Computed values

An O atom (bonded to 1 In, 2 Ga and 1 Zn; 3.12 Å from the defect) at an O vacancy holding one H (charge +1; as H on metal; the missing O was bonded to 1 In, 1 Ga and 2 Zn; nearest metals Zn at 1.7 Å, Zn at 1.9 Å, Ga at 2.2 Å, In at 2.5 Å and Zn at 3.1 Å) in amorphous InGaZnO₄ with a low mass density of 4.75 g cm⁻³ was studied in LAK on r²SCAN geometries (remark: such values missed their lab check; a learned potential made the glass), where its electric quadrupole coupling constant C_Q of the O-17 nucleus equals -3.35 MHz.